## trigonal LaBa₂N₂Br (P-3m1, trigonal), partner: Mg(0001)
a learned potential, on a structure that it relaxed and DFT didn't results
W_ad on Mg(0001) (MLIP energies and geometry, not DFT-relaxed): 0.16 J/m²